r2SCAN+rVV10 with HSE06 band edges predicts that monolayer WSe2 on V(100) (remark: the sheet didn't stay whole; this method failed a lab check: a barrier's change between two contacts, against spectra) has an electron barrier of 0.754 eV and a hole barrier of 0.995 eV.
r2SCAN+rVV10 with HSE06 band edges predicts that Rb2S(110) contacted by TiGa3(112) (remark: this method failed a lab check: a barrier's change between two metals on one substrate) has an electron barrier of 0.313 eV and a hole barrier of 2.65 eV.